First-principles data

Compound	System	Method	Total gallium spin population [electrons]	Total oxygen spin population [electrons]	Total titanium spin population [electrons]
rutile titania	Ga at the Ti position (Ga_Ti), 0 charge state, S = 1/2, symmetry close to C1	PBEsol on HSE06 geometries	-0.01	1.10	-0.10